1. gaseous NClBr2⁺, doublet, cation of: dibromochloroamine: ωB97X-D3(BJ) vibrational zero-point energy 0.167 eV
2. gaseous MoCp(OH), name: (cyclopentadienyl)(hydroxo)molybdenum: B2GP-PLYP-D3(BJ)//ωB97X-D3(BJ) (remark: the singlet is spin-contaminated, so the true gap is probably about twice this) ΔE_elec(singlet − triplet) 0.23 eV
3. Al₃Zr [I4/mmm, No. 139], single Zr self-diffusion hop by the vacancy mechanism, tetragonal D0_23 cell, hop length 4 Å, hop vector (0, -1, 0) in units of the lattice vectors a, b, c: DFT (r2SCAN) (remark: not checked against measurements; may depend on the cell's size; the crystal distorts easily, so it may depend on the cell; another atom leaves its site on the way; the jump passes through an intermediate minimum) migration barrier 5.27 eV
4. gaseous TaF(OH), name: fluoro(hydroxo)tantalum: B2GP-PLYP-D3(BJ)//ωB97X-D3(BJ) (remark: the doublet is spin-contaminated, so the true gap may differ much; a ground state's spin is unsure) change in electronic energy from quartet to doublet 0.01 eV